Simulation summary

1. RhGe4(10-10) surface (P3121, trigonal), film thickness 3.6 Å: r²SCAN mean distance to the nearest neighbour 2.407 Å, distance between the film's outermost nuclei 3.018 Å, shortest distance between two atoms 2.367 Å
2. BaZn2Al5 (Immm), (100) surface, 4.2 Å film: r²SCAN mean distance to the nearest neighbour 2.697 Å, distance between the film's outermost nuclei 2.835 Å, shortest distance between two atoms 2.573 Å
3. ZrNbO4(110) surface (I41md, tetragonal), film thickness 4.8 Å: r²SCAN mean distance to the nearest neighbour 1.913 Å, distance between the film's outermost nuclei 4.575 Å, shortest distance between two atoms 1.876 Å
4. Y5GaAl4(101) surface (P4/mmm, tetragonal), film thickness 10.5 Å: r²SCAN mean distance to the nearest neighbour 3.040 Å, distance between the film's outermost nuclei 9.496 Å, shortest distance between two atoms 2.939 Å
5. triclinic copper tungstate(110) surface (P-1, triclinic), film thickness 3.4 Å: HSE (remark: not the ground state) mean distance to the nearest neighbour 1.802 Å, distance between the film's outermost nuclei 4.075 Å, shortest distance between two atoms 1.689 Å
6. LaRu2B2(010) surface (Fddd, orthorhombic), film thickness 4.5 Å: r²SCAN mean distance to the nearest neighbour 2.145 Å, distance between the film's outermost nuclei 2.769 Å, shortest distance between two atoms 1.971 Å
7. Tl3SeF(100) surface (P21/m, monoclinic), film thickness 15.2 Å: r²SCAN mean distance to the nearest neighbour 2.680 Å, distance between the film's outermost nuclei 14.15 Å, shortest distance between two atoms 2.424 Å
8. Ca2Mn2P2N(010) surface (C2/m, monoclinic), film thickness 9.2 Å: GGA-PBEsol mean distance to the nearest neighbour 2.084 Å, distance between the film's outermost nuclei 7.491 Å, shortest distance between two atoms 1.722 Å
9. LaYRhCu(110) surface (F-43m, cubic), film thickness 9.9 Å: r²SCAN mean distance to the nearest neighbour 2.773 Å, distance between the film's outermost nuclei 8.086 Å, shortest distance between two atoms 2.656 Å
10. calcium carbonate (CaCO3) (P-1, triclinic), (001) facet, film thickness 6.2 Å: HSE mean distance to the nearest neighbour 1.480 Å, distance between the film's outermost nuclei 4.125 Å, shortest distance between two atoms 1.275 Å
11. Mg3Sc4Hf(110) surface (P4/mmm, tetragonal), film thickness 4.5 Å: r²SCAN mean distance to the nearest neighbour 2.989 Å, distance between the film's outermost nuclei 2.241 Å, shortest distance between two atoms 2.896 Å
12. YFBr2 (Immm, orthorhombic), atomically thin sheet, 1-layer slab: HSE06+D3 mean distance to the nearest neighbour 2.482 Å, height between the outermost atoms 3.844 Å, lattice constant a 4.096 Å, lattice constant b 4.311 Å
13. MgLaZnIn2(100) surface (I-4m2, tetragonal), film thickness 9.0 Å: r²SCAN mean distance to the nearest neighbour 2.796 Å, distance between the film's outermost nuclei 6.455 Å, shortest distance between two atoms 2.617 Å
14. NbTi2SnS8 (C2), sheet, 2 layers: r2SCAN+D3(BJ) mean distance to the nearest neighbour 2.406 Å, height between the outermost atoms 8.635 Å, mean spacing of the layers 5.769 Å
15. Ti3Sn2N5(100) surface (C2/m, monoclinic), film thickness 15.0 Å: GGA-PBEsol mean distance to the nearest neighbour 2.008 Å, distance between the film's outermost nuclei 16.37 Å, shortest distance between two atoms 1.872 Å
16. YSeO3F (P21/m), (010) surface, 7.0 Å film: HSE mean distance to the nearest neighbour 1.861 Å, distance between the film's outermost nuclei 5.846 Å, shortest distance between two atoms 1.681 Å